fluorine-terminated m-HfO2(-111) with a F surface density of 18.3 nm⁻², reaction Hf(CH3CN)2* + 4 F* → Hf vacancy + HfF4(CH3CN)2(g) at a top Hf atom (originally bonded to 6 F; already out on the surface, 6.3 Å from its lattice site), reconstructed surface, 1.31 nm² cell | ωB97M-V//r²SCAN+rVV10 (remark: not checked against measurements; the surface has many rebuilt forms, and lower ones may exist; the surface is metastable, as it has a lower form) | desorption energy of the volatile etch product 4.18 eV
ZrF4(-111) in the β phase, reaction Zr(C2H5)4* → Zr vacancy + Zr(C2H5)4(g) at a top Zr atom (originally bonded to 6 F), in-plane supercell area: 1.80 nm2 | RPBE//r²SCAN+rVV10 (remark: not checked against measurements) | desorption energy of the volatile etch product -0.46 eV
6-coordinate surface site on α-AlF3(01-12), reaction Al(Me2amd)* + 2 F* → Al vacancy + AlF2(Me2amd)(g) (Me2amd = N,N'-dimethylacetamidinate) at a top Al atom (originally bonded to 6 F), in-plane supercell area: 1.92 nm2 | rev-vdW-DF2//r²SCAN+rVV10 (remark: not checked against measurements) | desorption energy of the volatile etch product 5.27 eV
ZrF4(100) in the β phase, reaction Zr(OH)* + 3 F* → Zr vacancy + ZrF3(OH)(g) at a top Zr atom (originally bonded to 6 F), in-plane supercell area: 1.54 nm2 | HSE06-D3(BJ)//r²SCAN+rVV10 (remark: not checked against measurements) | desorption energy of the volatile etch product 3.36 eV